DFT results

According to HSE06 on r2SCAN geometries, an In atom (bonded to 6 O at 2.07 to 2.52 Å) in amorphous indium-gallium oxide (3:1 In:Ga) (melt-quench model no. 7, without defects) (remark: such values missed their lab check, which had only other elements; a learned potential made the glass) has a quadrupole coupling C_Q of ¹¹⁵In of -175 MHz. According to r2SCAN meta-GGA, α-In$_{2}$Se$_{3}$-prototype monolayer GaInSSe$_{2}$ (top to bottom Se-In-S-Ga-Se) (polar starting point (bottom metal in tetrahedra, top metal in octahedra), relaxed) (remark: not checked against measurements) has a valence band maximum relative to the vacuum above of -6.503 eV and a conduction band minimum relative to the vacuum above of -5.620 eV.